Crystal & System & Method & Remark & Result \\
\hline
m-HfO$_2$ (space group P21/c) with substitutional Al at 12.5% and Si at 6.25% of cation sites plus charge-compensating vacancies at 3.12% of O sites & no applied stress, one SQS realization with cell contents Hf$_{26}$Al$_4$Si$_2$O$_{62}$ & DFT (PBEsol) & - & mean static permittivity (at fixed strain) 18.1; lowest principal static permittivity (at fixed strain) 16.0; middle principal static permittivity (at fixed strain) 18.5; highest principal static permittivity (at fixed strain) 19.9 \\
anatase polymorph of TiO$_2$ with 1 Ga and 1 Ta incorporated substitutionally at Ti sites for every 16 formula units & zero-stress geometry, most favorable configuration found, SG Pmm2 & DFT-LDA & not checked against measurements & theoretical band gap 2.18 eV \\
gaseous Ru(allyl)Br(CO) & name: (allyl)bromo(carbonyl)ruthenium & binary-encounter-Bethe (BEB) theory on Hartree-Fock orbitals with an ωB97M-V threshold & not checked against measurements; Hartree-Fock's electronic state may differ from DFT's & total electron-impact ionization cross section at 10 eV 0.301 Å²; total electron-impact ionization cross section at 12 eV 1.27 Å²; total electron-impact ionization cross section at 15 eV 3.39 Å²; total electron-impact ionization cross section at 20 eV 7.03 Å²; total electron-impact ionization cross section at 30 eV 12.6 Å²; total electron-impact ionization cross section at 50 eV 17.3 Å² \\
amorphous Ga-Zn-O (Ga:Zn = 1:1) containing one interstitial N$_2$ molecule & at a site next to a void, relaxing in charge state 0 to molecular N$_2$ with one N not bonded to any metal and the other bonded to Zn at 2.21 Å, Fermi level at the CBM, relative to N$_2$ gas & DD-PBE0 & a learned potential made the glass; not checked against measurements; without dispersion; one site in one model & formation energy (charge 0) 0.90 eV \\